Computed values

According to DFT-PBE, lutetium tellurate [P-31c] has a calculated density of 7.86 g cm⁻³, an energy above the lowest-energy combination of other phases of 89 meV atom⁻¹ and an atomisation energy per atom of 5.66 eV per atom.
At the r2SCAN+rVV10 level, LuHBr2 [P21/m] shows a net magnetization of 0.00 μB/atom.
According to DFT-r2SCAN, Nb2TiHfGe [I-4m2] has a formation enthalpy of -0.39 eV per atom.
According to DFT-HSE06, Li3AsSe4 [Pmn21] has a calculated Eg (direct) of 2.46 eV.
At the DFT-r2SCAN level, TiGdO3Cl [C2/m] (remark: the magnetic order is undecided) shows a maximum atomic magnetic moment μ_max of 6.82 μB, a spontaneous magnetization of 0.00 T and a lowest energy among non-FM spin configurations, referenced to FM of 0.0 meV per magnetic atom.
At the r2SCAN+rVV10 level, Cs2PtI6 [Fm-3m] shows a calculated band gap volume deformation potential of 2.62 eV, a hydrostatic pressure coefficient of Eg of -180.0 meV per GPa and a calculated hydrostatic deformation potential of the lowest direct gap (dE_g^dir/dlnV) of 2.51 eV.
At the r2SCAN+rVV10 level, TaOCl3 [P42/mnm] shows a chain–chain binding energy E_bind of 178 meV/Å and an E_bind of chains excluding the dispersion term E_disp of 37 meV/Å.
At the r2SCAN+U level, nickel aluminum oxide [R3m] shows a net magnetization of 0.00 μB/atom.